DFT results

At the r²SCAN with HSE06 band edges level, a vacancy on the As sublattice (V(As)) in Ca3Ge2As4 in P21/c, monoclinic (atomic position 4e: 0.0, 0.56, 0.75) (remark: further charges may be stable) shows a (0/+) CTL above the VBM of 1.18 eV and a (0/+) CTL below the CBM of 0.04 eV.
At the hybrid DFT (HSE06) level, Se-site F (F(Se)) in Ba2OSe in Pmn21, orthorhombic shows a (0/+) CTL above the VBM of 2.87 eV and a (0/+) CTL below the CBM of 0.03 eV.